{"compound": "YScIn2N4", "space_group": "R3m, no. 160", "system": "(0001)-plane biaxial strain: +1%", "method": "DFT (r2SCAN)", "unit-cell parameter a [Å]": 3.363, "cell parameter along the c axis [Å]": 63.93, "D_calc [g/cm^3]": 6.676, "avg. NN distance rNN [Å]": 2.336, "shortest Sc–neighbor distance in the first coordination shell [Å]": 2.285, "largest Sc–ligand distance in the first coordination shell [Å]": 2.338}
{"compound": "CsInI3", "space_group": "R-3, no. 148", "system": "(0001)-plane biaxial strain: -1.5%", "method": "DFT (PBEsol)", "unit-cell parameter a [Å]": 8.394, "cell parameter along the c axis [Å]": 21.15, "D_calc [g/cm^3]": 4.852, "avg. NN distance rNN [Å]": 3.195, "shortest Cs–neighbor distance in the first coordination shell [Å]": 4.017, "largest Cs–ligand distance in the first coordination shell [Å]": 4.377}
{"compound": "Li2AgAuP4", "space_group": "P1, no. 1", "method": "DFT (PBEsol)", "unit-cell parameter a [Å]": 5.360, "unit cell dimension b [Å]": 5.644, "cell parameter along the c axis [Å]": 5.667, "D_calc [g/cm^3]": 5.388, "avg. NN distance rNN [Å]": 2.337}
{"compound": "BaAs2O6", "space_group": "C2/c, no. 15", "method": "DFT (r2SCAN)", "unit-cell parameter a [Å]": 7.368, "unit cell dimension b [Å]": 17.84, "cell parameter along the c axis [Å]": 4.999, "D_calc [g/cm^3]": 4.963, "avg. NN distance rNN [Å]": 1.856, "angle between the a and c axes of the conventional cell [°]": 128.7}